{"formula": "gas-phase reaction BCl2(NEtMe) → BHCl2 + MeN=CHMe", "xc": "CCSD(T)//PBE0-D3(BJ)", "remark": "not checked against measurements", "heat of reaction at 298 K (ΔH, negative if exothermic) [kJ/mol]": 209.2}